Simulation summary

## (010) CuFe$_{2}$S$_{3}$ surface (space group Pnma), 9.6 Å thick
r²SCAN results
surface formation energy: 0.68 J m⁻²

## MnPd$_{14}$Ga (space group P4/mmm)
HSE12s results
density of states within about 0.4 eV of the Fermi energy: 0.419 states/eV per atom
spin polarization ratio near the Fermi energy: -45.57 %
highest spin magnetic moment among all atomic sites: 4.543 μ_B